{"formula": "monoclinic nickel diphosphide", "sg": "C2/c, monoclinic", "xc": "DFT-PBEsol", "remark": "doubtful: the gap is so narrow that the bands may be inverted", "electron effective mass [m_e]": 0.09}
{"formula": "orthorhombic ScPb2NbO6", "sg": "Pmm2, orthorhombic", "xc": "mBJ", "remark": "doubtful", "electron effective mass [m_e]": 1.20}